Calculated properties

LaZnSn2 (space group P4/nmm) was studied in r2SCAN, where its bulk modulus B equals 59 GPa.

Within HSEsol, Co1 Fe2 Pt5 (space group I4/mmm) is found to have a calculated Eg of 0.00 eV.

TiZrSeTe3 (space group P3m1) (on the lattice of TiMoSeTe3) was studied in r²SCAN+rVV10 (remark: without LO-TO splitting), where its ω_max(Γ) equals 293 cm⁻¹.

Y3ScIr4 (space group P4/mmm) was studied in r2SCAN, where its ΔHf equals -0.92 eV per atom.